Crystal & Space group & System & Functional & Result \\
\hline
ScZn2SbSO5 & P1 & - & DFT (LDA) & electron effective mass 0.29 electron masses \\
ordered Hg0.5Zn0.5Te & P-4m2 & +3% biaxial strain in the (001) plane & hybrid DFT (HSE06) & calculated smallest direct gap 0.882 eV \\